Computed values

Within HSE06 + transition-state theory with a kT/h prefactor, a Ge DB (Ge_2Si back-bonded) near SiO2/relaxed Si0.25Ge0.75(001) (0.5 Å into the Si0.25Ge0.75 from interface 2, total charge 0, reaction: Ge• + HCl → Ge-Cl + H) (remark: one path at one site in one model; the released atom ends up bonded, not free; an end point may not be fully relaxed; more than one step, with one saddle converged; not checked against measurements) is found to have a log10 k_−1 (k_−1 in s⁻¹, reverse step, ZPE-corrected) at 125 °C of 0.2 and a log10 k_−1 (k_−1 in s⁻¹, reverse step, ZPE-corrected) at 400 °C of 5.6.